Ge2Si [C2221], P substituting for Ge (site 2 of 3), 1 in 32 / r2SCAN+SOC (remark: doubtful: it includes the strain energy of another functional's geometry) / ΔE_sub: 0.46 eV
Co₂CaAs₂(1 0 0) surface [P4/nmm], 6.1 Å slab / optPBE-vdW / mean density of states in a window of roughly ±0.2 eV centred on EF: 0.786 states/eV per atom / maximum spin magnetic moment on a single atom: 0.000 μB
TiFe2Al [Fm-3m], (110) surface, 6.1 Å film / r2SCAN (remark: doubtful) / E_vac − EF: 4.54 eV
iron (Fe), (0001) slab, ≈8-Å-thick layer / PBEsol / calculated band gap Eg: 0.00 eV
Tl₂Po [P3] / r2SCAN+rVV10 / formation energy per atom: -0.23 eV per atom
1T-HfS2 [P-3m1], Se substituting for S, 1 in 18 / r2SCAN+D3(BJ) / lattice constant a: 3.639 Å / c-axis lattice parameter: 5.939 Å / average of the 3 shortest interatomic distances from the doping site: 2.663 Å / change in cell volume per atom: 0.819 %
β-lead dioxide(1 1 0) surface [P4₂/mnm], 10.6 Å slab / HSE06 (remark: doubtful: it includes the strain energy of another functional's geometry) / surface energy γ: 0.78 J/m2
Hg₈SeTe₇ [P-42m], Sb incorporated on the Te sublattice (Sb(Te)) (site 2 of 4), on 1 of 14 sublattice sites / r2SCAN / ΔE_sub: 0.90 eV